Calculated properties

Compound & Symmetry & Case & Theory & Remark & Work function [eV] \\
\hline
TiV2C2 & - & (11-20) film, about 7 Å thick (on the ordered crystal's own axes), with Mo for the outermost Ti & LDA & doubtful & 4.23 \\
La₅SiTe₄(001) surface & #87 & slab thickness = 12.7 Å & r²SCAN & - & 2.80 \\
BaSbAs(010) surface & #11 & slab thickness = 10.7 Å & HSE & - & 3.26 \\
titanium molybdenum carbide Ti₃MoC₄ & #12 & (010) surface, slab thickness = 7.6 Å & r²SCAN & - & 3.89 \\
Au-Cu compound Au₂Cu₁₃ & #2 & (010) surface, slab thickness = 10.8 Å & AM05 & - & 4.45 \\
Sc-Rh-Au compound Sc₅RhAu₄ & #123 & (110) surface, slab thickness = 9.4 Å & GGA-PBEsol & - & 3.71 \\
Sr4Ca3 & I4/mmm & (101) surface, 9.1 Å film & optB88-vdW & - & 2.51 \\
SrGaSiH & P3m1 & (11-20) surface, 6.2 Å film & GGA-PBEsol & - & 4.04 \\
Sc-Fe-Co compound Sc₄FeCo₃ & #139 & (100) surface, slab thickness = 10.8 Å & r²SCAN & - & 3.96 \\
indium telluride In₃Te & #62 & (001) surface, slab thickness = 9.7 Å & r²SCAN & - & 3.97 \\
tantalum niobium silicide TaNbSi & #69 & (110) surface, slab thickness = 4.4 Å & GGA-PBEsol & - & 4.04 \\
PdCu3 & - & (100) film, about 7 Å thick, with Zn for the outermost Cu & GGA-PBEsol & - & 4.56 \\